{"formula": "Ba₄SrBi₃O₁₂", "sg": "No. 229", "xc": "DFT-r2SCAN", "calculated band gap [eV]": 0.00}
{"formula": "Ac₂TiP₂N₆", "sg": "No. 166", "xc": "r2SCAN with spin–orbit coupling", "valence spin splitting [meV]": 0.00, "valence spin splitting coefficient α [eV Å]": 0.00, "conduction spin splitting [meV]": 0.00, "conduction spin splitting coefficient α [eV Å]": 0.00}